Simulation summary

Calculations on orthorhombic Ga6 Hf2 La3 Sc1 (space group Cmmm, #65) with r²SCAN yield a density of states N(E) averaged over approximately E_F ± 0.4 eV of 0.689 states/eV per atom and a highest zone-center phonon frequency of the computed cell of 219.0 cm⁻¹.

Calculations on monoclinic Ir1 Rh2 Si2 (space group C2/m, #12) with PBEsol yield a density of states N(E) averaged over approximately E_F ± 0.4 eV of 0.246 states/eV per atom, a highest zone-center phonon frequency of the computed cell of 447.6 cm⁻¹ and a formation energy referenced to the P-3m1 phases of Ir3Si2 and Rh3Si2 of 8.509 meV per atom.

Calculations on tetragonal Cu4 Mg2 Pt1 Rh1 (space group I4/mmm, #139) with LDA yield a density of states N(E) averaged over approximately E_F ± 0.4 eV of 0.342 states/eV per atom and a highest zone-center phonon frequency of the computed cell of 357.3 cm⁻¹.

Calculations on trigonal ordered Hf0.2Ti0.8Se2 (space group P-3m1, #164) (in the unit cell of HfZr4Se10) with rVV10 yield a density of states N(E) averaged over approximately E_F ± 0.4 eV of 0.565 states/eV per atom.